DFT results

According to DFT (PBE), orthorhombic Fe3Co2Ni (No. 65) ((010) plane strained biaxially by +1.5%) has a net moment of 2.07 μB/atom.